Computed values

r2SCAN on HSE06 geometries predicts that the Y_Hf–V_O pair in ordered Hf0.5Zr0.5O2 [Pc] (polar orthorhombic phase, Hf and Zr in alternate (001) planes, charge 0, spin 1/2, on the O site with 2 Hf and 1 Zr at a mean 2.11 Å, about C1 symmetry, nucleus: Hf with 6 O at 2.02 to 2.22 Å, 3.6 Å from the atom with the most spin) (remark: the isotropic part lacks core polarization) has an A_iso(¹⁷⁷Hf) of 54.3 MHz and a ¹⁷⁷Hf anisotropic hyperfine parameter b (A∥ = a + 2b) of 7.74 MHz.

PBEsol on HSE06 geometries gives Ca on Hf's site next to Zr on Hf's site in monoclinic HfO2 [P21/c] (charge -1, spin 1/2, about C1 symmetry, nucleus: Hf with 7 O at 2.04 to 2.24 Å, 3.2 Å from the atom with the most spin) (remark: this charge is never the stable one; the isotropic part lacks core polarization) an A_iso(¹⁷⁷Hf) of -5.95 MHz and a ¹⁷⁷Hf anisotropic hyperfine parameter b (A∥ = a + 2b) of -0.20 MHz.

HSE gives the B_Si–P_Si pair in tetragonal HfSiO4 [I4_1/amd] (charge +1, spin 1/2, about Cs symmetry, nucleus: Hf with 8 O at 2.09 to 2.36 Å, 2.36 Å from the atom with the most spin) (remark: the isotropic part lacks core polarization) an A_iso(¹⁷⁷Hf) of -10.6 MHz and a ¹⁷⁷Hf anisotropic hyperfine parameter b (A∥ = a + 2b) of -0.51 MHz.

DD-PBE0 on HSE06 geometries predicts that the Hf_Si–Zr_Si pair in alpha-quartz SiO2 [P3_221] (charge +1, spin 1/2, about C1 symmetry, nucleus: Hf with 4 O at 1.90 to 2.08 Å, part of the defect, 2.08 Å from the atom with the most spin) (remark: the isotropic part lacks core polarization) has an A_iso(¹⁷⁷Hf) of -28.9 MHz and a ¹⁷⁷Hf anisotropic hyperfine parameter b (A∥ = a + 2b) of 4.19 MHz.

HSE gives the Hf_Al–S_N pair in AlN (charge 0, spin 1, about C3v symmetry, nucleus: Hf with 4 N at 2.10 to 2.45 Å and 1 S at 2.40 Å, part of the defect and with the most spin) (remark: hardly checked against measurements for such a metal; the orbital term is left out, and may be large; the isotropic part lacks core polarization) an A_iso(¹⁷⁷Hf) of -41.2 MHz and a ¹⁷⁷Hf anisotropic hyperfine parameter b (A∥ = a + 2b) of 4.36 MHz.